First-principles data

1. bare W(110), ordered monolayer of the amine C4H11N (R-NH2 → RNH2*, R = butyl), 4.72 molecules per nm², 1 per cell: BEEF-vdW on rev-vdW-DF2 geometries (remark: this kind of calculation missed its lab check; such changes were mostly too negative) work function shift ΔΦ on coating -2.91 eV
2. wurtzite aluminum nitride (P6_3mc), Si-on-N substitution, at the chemical-potential limit giving the lowest formation energy, Δμ(Si) = 0 eV, Δμ(N) = -3.26 eV (elemental references): r2SCAN with HSE06 band edges + a polaron self-interaction correction (remark: not checked against measurements) E_f(q = 0, EF = E_VBM) 6.00 eV, defect formation energy at mid-gap 6.00 eV